Simulation summary

r2SCAN+rVV10 shifted to the HSE06 gap run on Rb2PaI5Br (I4mm) finished: n(E ⊥ c) at 589 nm = 1.89, n (E ∥ c, λ = 589 nm) = 1.87
r2SCAN shifted to the HSE06 gap run on copper gallium aluminum selenide Cu3GaAl2Se6 (C2) finished: refractive index nb at 589 nm = 2.92, 589 nm index of refraction with vibration direction nearly normal to (001) = 2.97, refractive index n at 3° from [100] (λ = 589 nm) = 2.98
r2SCAN+rVV10 shifted to the HSE06 gap run on cesium rubidium zinc bromide CsRbZnBr4 (P21/m) finished: refractive index n at 32° from [100] (λ = 589 nm) = 1.76, refractive index nb at 589 nm = 1.77, refractive index at 589 nm at 11° to the c axis = 1.77
r2SCAN+rVV10 shifted to the HSE06 gap run on CrPSe4 (P-1) finished: refractive index at 589 nm for light polarized at 41° to b = 2.73, refractive index at 589 nm at 46° to the c axis = 3.31, refractive index for 589 nm light polarised parallel to the a-axis = 3.88